DFT results

Ag1 Ba2 Cu1 Sb2 (P-3m1, trigonal), 2 + 2 superlattice
functional: DFT (PBEsol)
bulk modulus: 48 GPa

Fe2 Ni2 Ta1 Zn1 (P-4m2, tetragonal), 2 + 2 superlattice
functional: DFT (PBEsol)
bulk modulus: 216 GPa

ordered MnAl0.5In0.25Ga0.25 (P4/mmm, tetragonal), 1 + 1 superlattice
functional: PET-OMat-S (machine-learned potential)
bulk modulus: 107 GPa

As2 Bi1 La2 Pd2 Rh2 Sb1 (P4mm, tetragonal), 1 + 1 superlattice
functional: MACE-MPA-0 (machine-learned potential)
bulk modulus: 97 GPa

Cu6 In1 Sn1 (P4/nmm, tetragonal), 2 + 2 superlattice
functional: PET-OMAD-S (machine-learned potential)
bulk modulus: 117 GPa

ordered FrZn0.5Cd0.5As (P-6m2, hexagonal), 1 + 1 superlattice
functional: DFT (PBEsol)
bulk modulus: 30 GPa

Zn2Si (Fm-3m)
functional: DFT (r2SCAN)
bulk modulus: 83 GPa

Co1 Ir1 Li1 Si1 (F-43m, cubic), 1 + 1 superlattice
functional: DFT (LDA)
bulk modulus: 231 GPa

Ca2LaScCu2Se6 (Pm), 1 + 1 superlattice
functional: PET-OMat-S (machine-learned potential)
bulk modulus: 48 GPa

Pt2 Sc3 (P-3m1, trigonal)
functional: PET-MAD-S 1.6 (machine-learned potential)
bulk modulus: 108 GPa

CaUSi4 (Pmma), 2 + 2 superlattice
functional: DFT (PBEsol)
remark: not the ground state
bulk modulus: 96 GPa

Mo3 Nb2 Ta4 W3 (R-3m, rhombohedral), 1 + 1 superlattice
functional: DFT (PBEsol)
bulk modulus: 242 GPa

NbAu4Ag (P4/mmm)
functional: PET-MAD-S 1.6 (machine-learned potential)
bulk modulus: 127 GPa

C2 Ga1 Ge1 Mn2 Zr2 (P3m1, trigonal), 2 + 2 superlattice
functional: PET-OMat-S (machine-learned potential)
bulk modulus: 137 GPa

ordered ScTe0.5Se0.5 (R3m, rhombohedral)
functional: PET-OMat-S (machine-learned potential)
bulk modulus: 72 GPa

NiPtCu6 (I4mm), 1 + 1 superlattice
functional: EAM (force field)
bulk modulus: 146 GPa

Co2 Fe1 Ga2 Ir2 Zn1 (P4/mmm, tetragonal), 2 + 2 superlattice
functional: DFT (PBEsol)
bulk modulus: 227 GPa

Ge1 Ir1 (P63/mmc, hexagonal)
functional: PET-MAD-S 1.6 (machine-learned potential)
bulk modulus: 193 GPa

Co1 Pt4 Rh1 (Cmmm, orthorhombic), 1 + 1 superlattice
functional: PET-OMat-S (machine-learned potential)
bulk modulus: 211 GPa

Ag1 As1 Mg1 (P4/nmm, tetragonal)
functional: PET-OMAD-S (machine-learned potential)
bulk modulus: 73 GPa

NbW3 (Immm)
functional: DFT (PBEsol)
bulk modulus: 286 GPa

Fe2 Ni1 Pt1 V1 (P2/m, monoclinic), 1 + 1 superlattice
functional: MACE-MPA-0 (machine-learned potential)
bulk modulus: 178 GPa

Mo2W2Ir2PtAg (Pm), 2 + 2 superlattice
functional: SevenNet-0 (machine-learned potential)
bulk modulus: 307 GPa

ordered Ba0.5Sr0.5Pb2 (P21/m, monoclinic), 2 + 2 superlattice
functional: DFT (PBEsol)
bulk modulus: 33 GPa